First-principles data

According to GGA-PBEsol, a neutral vacant zirconium site (VZr) (4-fold site) in tetragonal Zr$_3$Ge$_2$ (No. 127) (30-site supercell) has a mean density of states in a window of roughly ±0.4 eV centred on E$_F$ of 0.663 states/eV per atom.
According to GGA-PBEsol, YPdAl (Pnma) has a mean density of states in a window of roughly ±0.4 eV centred on E$_F$ of 0.529 states/eV per atom.
At the r²SCAN+SOC level, monoclinic Au$_9$Cu (No. 10) shows a mean density of states in a window of roughly ±0.4 eV centred on E$_F$ of 0.274 states/eV per atom.
According to mBEEF, a gallium-on-aluminum substitution (GaAl) in B2 PdAl (No. 221) (1/16 substitution) has a mean density of states in a window of roughly ±0.4 eV centred on E$_F$ of 0.321 states/eV per atom.
According to HSE, MoCo5PtAl (Amm2) has a mean density of states in a window of roughly ±0.4 eV centred on E$_F$ of 0.370 states/eV per atom, a near-E$_F$ spin polarization of -5.83 % and a maximum local spin moment of 1.903 μ_B.
According to LDA, a zinc-on-cobalt substitution (ZnCo) (site 9 of 11) in trigonal Co$_{11}$Pd$_3$ (No. 156) (x_Zn = 9.09%) has a mean density of states in a window of roughly ±0.4 eV centred on E$_F$ of 0.962 states/eV per atom, a near-E$_F$ spin polarization of -46.70 %, a total magnetization of the cell of 16.78 μ_B and a maximum local spin moment of 1.734 μ_B.
According to GGA-PBEsol, tetragonal FeAlGe (No. 131) has a mean density of states in a window of roughly ±0.4 eV centred on E$_F$ of 0.686 states/eV per atom, a G$_H$ of 85.45 GPa, an E$_{VRH}$ of 215.0 GPa, an elastic modulus C$_{11}$ of 298.6 GPa, an elastic modulus C$_{12}$ of 41.44 GPa and an elastic modulus C$_{13}$ of 77.71 GPa.
According to GGA-PBEsol, tetragonal trinickel tetrasulfide (Ni$_3$S$_4$) (No. 141) has a mean density of states in a window of roughly ±0.4 eV centred on E$_F$ of 0.613 states/eV per atom.